Simulation summary

According to RPBE, LiInS2 [R3m] has a mean electron mass of 0.21 electron masses.
According to DFT (PBEsol), chalcopyrite AgGaSe2 [I-42d] (remark: doubtful: the gap is so narrow that the bands may be inverted) has a mean electron mass of 0.04 electron masses.